DFT results

hydroxylated monoclinic HfO2(-111) surface (2.3 terminal OH/nm², 2.3 bridging OH/nm²), surface Hf atom (bonded to 5 O, and to O of the adsorbate; 1.5 Å below the adsorbate-free surface's top heavy atom) beside intact adsorbed butanal, coverage 0.76 × 10¹⁴ cm⁻² by r²SCAN ΔSCF on r²SCAN+rVV10 geometries (remark: its lab check passed, but had no case like this; a bond of the surface opens; less sure for a transition metal in a compound) => Hf 4f7/2 relative binding energy (substrate line set to zero) -0.14 eV, ΔBE_initial(Hf 4f7/2) vs. substrate peak -0.34 eV, final-state component of the Hf 4f7/2 CLS (referenced to the substrate line) 0.20 eV